1. Ga2In4AsSb5 (Pmm2, orthorhombic): r2SCAN meta-GGA density 5.564 g cm⁻³, mean distance to the closest neighbouring atom 2.681 Å, lattice parameter a 4.484 Å, lattice parameter b 13.48 Å, lattice constant c 6.332 Å, avg. NN distance at the In site (4 neighbors) 2.803 Å
2. Sc4S3Te3 (Cm): rev-vdW-DF2 density 4.352 g cm⁻³, mean distance to the closest neighbouring atom 2.686 Å, lattice parameter a 19.18 Å, lattice parameter b 3.891 Å, lattice constant c 6.786 Å, β angle of the conventional unit cell 96.82 degrees
3. Ti5FeZn4 (P4/mmm, tetragonal): DFT (PBEsol) density 6.416 g cm⁻³, mean distance to the closest neighbouring atom 2.643 Å, lattice parameter a 2.986 Å, Ti-site bond distance averaged over the first neighbor shell 2.742 Å
4. LiAc2OsSe6 (Fm-3m): r2SCAN meta-GGA density 7.772 g cm⁻³, mean distance to the closest neighbouring atom 2.663 Å, lattice parameter a 9.870 Å, avg. NN distance at the Li site (6 neighbors) 2.483 Å